r2SCAN predicts that rhombohedral SrLa2Pd9 (R-3m, No. 166) has a lattice constant a of 5.449 Å, a lattice constant c of 27.08 Å, a density of 9.468 g/cm³, a mean distance to the nearest neighbour of 2.814 Å, a shortest distance from Sr to its first shell of neighbours of 3.146 Å and a longest distance from Sr to its first shell of neighbours of 3.710 Å.